Computed values

Task: estimate the PBEsol result for the (010) surface of IrPtGe2 (P21/m) (7.4 Å film).
Answer: specific surface energy 1.73 J/m²

Task: estimate the r2SCAN+D3(BJ) result for the (100) surface of Rb2CuAuCl6 (I4/mmm) (14.0 Å film).
Answer: specific surface energy 0.26 J/m²

Task: estimate the HSE06 result for the (10-10) facet of Bi2In6Co (P-62m) (13.8 Å thick film) (remark: doubtful: it includes the strain energy of another functional's geometry).
Answer: specific surface energy 0.33 J/m²

Q: What does MS-PBEl give for the (100) facet of PdBaSi3 (I4mm) (4.4 Å thick film) (remark: doubtful: it includes the strain energy of another functional's geometry)?
A: The specific surface energy is 0.74 J/m².

Task: estimate the HSE06 result for the (010) facet of Ru3TiP2 (Pmc21) (20.4 Å thick film) (remark: doubtful: it includes the strain energy of another functional's geometry).
Answer: specific surface energy 2.48 J/m²

Task: estimate the PBEsol result for the (11-20) surface of RbNiBr3 (P63/mmc) (14.5 Å film) (remark: not the ground state).
Answer: specific surface energy 0.14 J/m²

Task: estimate the r2SCAN result for the (10-10) facet of Ga3Zn6Sr2 (P-62m) (6.7 Å thick film).
Answer: specific surface energy 0.80 J/m²

Q: What does HSE06 give for the (001) facet of ZrSc4N4 (I4/m) (8.9 Å thick film) (remark: doubtful: it includes the strain energy of another functional's geometry)?
A: The specific surface energy is 1.32 J/m².

Q: What does MACE-MPA-0 (machine-learned potential) give for the (10-10) surface of Rb2MnHgCl6 (R-3) (8.4 Å film) (remark: not the ground state)?
A: The specific surface energy is 0.05 J/m².

Q: What does SevenNet-l3i5 (machine-learned potential) give for the (001) facet of CuMg2As2O8 (P-1) (18.6 Å thick film)?
A: The specific surface energy is 0.36 J/m².

Q: What does HSE06 give for the (11-20) surface of CaPtP (P63/mmc) (6.0 Å film) (remark: doubtful: it includes the strain energy of another functional's geometry)?
A: The specific surface energy is 1.30 J/m².

Task: estimate the r2SCAN result for the (010) surface of CuIn2Se3Cl (Cm) (6.1 Å film).
Answer: specific surface energy 0.49 J/m²

Q: What does LDA give for the (11-20) facet of YLaGeSe (R3m) (4.2 Å thick film) (remark: doubtful: it includes the strain energy of another functional's geometry)?
A: The specific surface energy is 1.11 J/m².

Q: What does r2SCAN give for the (100) surface of SrMnSi (P4/nmm) (5.9 Å film) (remark: doubtful: it includes the strain energy of another functional's geometry)?
A: The specific surface energy is 1.12 J/m².

Task: estimate the HSEsol result for the (100) facet of tetragonal AgCsCl2 (7.4 Å thick film) (remark: doubtful: it includes the strain energy of another functional's geometry).
Answer: specific surface energy 0.20 J/m²

Q: What does PBEsol give for the (100) facet of Sc3SiN (P4/mbm) (9.1 Å thick film)?
A: The specific surface energy is 1.57 J/m².

Q: What does rigid-ion Morse (force field) give for the (001) facet of pyroxene CoSrGe2O6 (10.5 Å thick film)?
A: The specific surface energy is 1.19 J/m².

Task: estimate the HSE06 result for the (010) facet of Ag3AuMg (Cmcm) (10.4 Å thick film) (remark: doubtful: it includes the strain energy of another functional's geometry).
Answer: specific surface energy 0.90 J/m²

Q: What does MACE-MPA-0 (machine-learned potential) give for the (100) facet of ThAsS (P4/nmm) (9.9 Å thick film)?
A: The specific surface energy is 0.97 J/m².

Task: estimate the HSE12 result for the (110) facet of Ni5Co (P4/mmm) (6.9 Å thick film) (remark: doubtful: it includes the strain energy of another functional's geometry).
Answer: specific surface energy 0.82 J/m²

Task: estimate the EAM (force field) result for the (10-11) facet of mu-phase Ni6Ta7 (8.3 Å thick film).
Answer: specific surface energy 2.21 J/m²

Task: estimate the LDA result for the (010) facet of BiPbO2F (P21/m) (7.7 Å thick film) (remark: doubtful: it includes the strain energy of another functional's geometry).
Answer: specific surface energy 0.47 J/m²

Task: estimate the HSEsol result for the (100) facet of TaBa2S2Se2 (I4/mmm) (4.8 Å thick film) (remark: doubtful: it includes the strain energy of another functional's geometry).
Answer: specific surface energy 0.52 J/m²

Task: estimate the HSE06 result for the (110) surface of TiTa2Ru4Al (P4/mmm) (8.7 Å film) (remark: doubtful: it includes the strain energy of another functional's geometry).
Answer: specific surface energy 2.55 J/m²